DFT results

[B3LYP-D4/C-PCM] the second transition state in the aqueous cleavage of the Si-N bond of Si(OSiH3)2(NH2)-NHSiH3 (a cluster model of silicon oxynitride) by F⁻ with NH4⁺, 3 further explicit waters, etchant at 1 mol/L, its parts already together, associative path; at this point: H transfer: Si–N_LG distance (LG: leaving group) = 1.723 Å, imaginary frequency magnitude = 1067 cm-1
[B3LYP-D4/C-PCM] SiH(OH)2-NHSiH3 cluster (model of silicon nitride) at the second transition state of aqueous Si-N cleavage by HF2⁻ with NH4⁺, 3 further explicit waters, etchant at 1 mol/L, its parts already together, associative path; at this point: H transfer: Si–N_LG distance (LG: leaving group) = 1.819 Å, imaginary frequency magnitude = 964 cm-1
[B3LYP-D4/C-PCM] third intermediate in the aqueous cleavage of the Si-N bond of Si(NHSiH3)2(NH2)-NHSiH3 (a cluster model of silicon nitride) by acid hydrolysis with H3O⁺, 3 further explicit waters, etchant at 1 mol/L, associative path; at this point: adduct: Si–N_LG distance (LG: leaving group) = 1.754 Å, ∠(new bond, bond to LG) = 119 degrees
[B3LYP-D4/C-PCM] intermediate formed in water when HF2⁻ cleaves the Si-N bond of Si(OH)3-NH2 (cluster model of Si3N4), 2 further explicit waters, etchant at 1 mol/L, associative path; at this point: adduct: Si–N_LG distance (LG: leaving group) = 1.929 Å, internuclear separation R(Si–F) of the new bond = 1.719 Å, ∠(new bond, bond to LG) = 180 degrees
[B3LYP-D4/C-PCM] the sixth intermediate in the aqueous cleavage of the Si-N bond of Si(OSiH3)(NH2)2-NHSiH3 (a cluster model of silicon oxynitride) by H3PO4 with H3O⁺, 3 further explicit waters, etchant at 1 mol/L, its parts already together, associative path; at this point: adduct: Si–N_LG distance (LG: leaving group) = 1.959 Å
[B3LYP-D4/C-PCM] transition state 1 of the Si(NH2)2(OH)-NHSiH3 + HF2⁻ reaction in water (Si-N cleavage, silicon nitride cluster model), no further explicit waters, etchant at 1 mol/L, associative path; at this point: Si-F forms: Si–N_LG distance (LG: leaving group) = 1.731 Å, imaginary frequency magnitude = 176 cm-1, forming Si–F bond distance = 2.377 Å, attack angle relative to the bond to the leaving group = 174 degrees
[B3LYP-D4/C-PCM] the second transition state in the aqueous cleavage of the Si-N bond of Si(NH2)2(OH)-NH2 (a cluster model of silicon nitride) by HF with HCl, 3 further explicit waters, etchant at 1 mol/L, its parts already together, associative path; at this point: 2 H transfers: Si–N_LG distance (LG: leaving group) = 1.990 Å, imaginary frequency magnitude = 724 cm-1
[B3LYP-D4/C-PCM] second transition state (TS2) for breaking the Si-N bond of the Si3N4 model cluster SiF3-NHSiH3 with OH⁻(aq), 1 further explicit water, etchant at 1 mol/L, associative path; at this point: Si-N breaks and 2 H transfers: Si–N_LG distance (LG: leaving group) = 1.933 Å, imaginary frequency magnitude = 522 cm-1
[B3LYP-D4/C-PCM] the third transition state in the aqueous cleavage of the Si-N bond of Si(CH3)2(NH2)-NHSiH3 (a cluster model of SiCN) by HF with HCl, 3 further explicit waters, etchant at 1 mol/L, its parts already together, associative path; at this point: Si-N breaks (remark: the vibrations don't confirm a saddle): Si–N_LG distance (LG: leaving group) = 2.610 Å, imaginary frequency magnitude = 16 cm-1
[B3LYP-D4/C-PCM] fourth transition state in the aqueous cleavage of the Si-N bond of Si(NH2)2(OH)-NH2 (a cluster model of silicon nitride) by acid hydrolysis with H3O⁺, 3 further explicit waters, etchant at 1 mol/L, associative path; at this point: Si-N breaks: Si–N_LG distance (LG: leaving group) = 2.934 Å, imaginary frequency magnitude = 126 cm-1
[B3LYP-D4/C-PCM] TS1 for Si–N bond cleavage in Si(NH2)3-NHBH2 (SiBN cluster model) by aqueous HF2⁻, 3 further explicit waters, etchant at 1 mol/L, associative path; at this point: Si-F forms and H transfer: Si–N_LG distance (LG: leaving group) = 1.810 Å, imaginary frequency magnitude = 86 cm-1, forming Si–F bond distance = 2.081 Å, attack angle relative to the bond to the leaving group = 178 degrees
[ωB97X-D3(BJ)] transition state of the gas-phase ligand exchange Sn(N(CH3)2)4 + Si2H6 → SnH(N(CH3)2)3 + CH3N(CH3)SiH2SiH3, singlet path: forming Si–N bond length = 1.96 Å, Mayer bond order of the developing silicon–nitrogen bond = 0.65